Simulation summary

compound  space group  theory  theoretical energy gap [eV]
FeAl₃Sb₄  #115  r²SCAN  0.7
Cd₂RuCl₆  #58  G0W0 with spin-orbit coupling  2.5
MgCoGaO₄  #74  HSE  4.0
HgTi₁₅O₃₂  #2  r²SCANh  1.5
Ti2W8Se13S16  P-1  G0W0 with spin-orbit coupling  1.0
Ca3HgZn2Al10Te20  P1  G0W0 with spin-orbit coupling  2.6
CuTiS₂  #160  r²SCANh  0.7
Li₂CuAlP₂  #115  HSE  1.4
SrPa2O6  Immm  HSE  4.5
BeCHF2  P-3m1  HSE  3.9
Ag₂ZnNiO₄  #15  HSE  1.4
CaYScTiO₆  #7  HSE  4.8
Cs₃Ba₂TaO₆  #12  HSE  3.8
ScRhO₃  #14  HSE  3.4
ScAl2Te4  P63mc  rev-vdW-DF2  0.0
ZrFe₄Al₈  #139  r²SCAN  0.0